Simulation summary

Formula	Space group	Case	Method	Remark	Λph at 50% cumulative κph [nm]
rhombohedral ZnInGaO4 (IGZO)	R3m	chromium on the zinc site (Cr_Zn), ordered model, charge +2, 2 unpaired electrons, no free-carrier scattering, 1e20 defects/cm³, 300 K, relaxation-time approximation	HSE06 (partly with r2SCAN force constants) + T-matrix and Boltzmann transport	the same calculation in r2SCAN missed its lab check on dopants that give free carriers; the defect's scattering is probably a little low; leaves out scattering by the defect's spin or reorientation; the real, disordered material conducts heat much less well	190